Calculated properties

crystal, space group, case, functional, result
TiCrMn, "I4mm, no. 107", -, r2SCAN, density 6.865 g/cm^3; average distance from each atom to its closest neighbor 2.470 Å; lattice parameter a 2.883 Å; length of lattice vector c 9.012 Å; average distance between Cr and its 14 nearest neighbours 2.695 Å
TaPtSe₄, "P-3m1, no. 164", 1 + 1 superlattice, r2SCAN+D3(BJ), density of states within about 0.4 eV of the Fermi energy 0.308 states/eV per atom; shear modulus (VRH average) 25.50 GPa; Young's modulus (Voigt–Reuss–Hill average) 63.72 GPa; c11 141.7 GPa; c12 41.07 GPa; c13 18.52 GPa
HfFeIr₂Co₂AlGa, "Pm, no. 6", 2 + 2 superlattice, PBEsol, formation energy -0.49 eV atom⁻¹
Ga₂SbAs, "P3m1, no. 156", 1 + 1 superlattice, r2SCAN, volume per atom 25.8 Å3/atom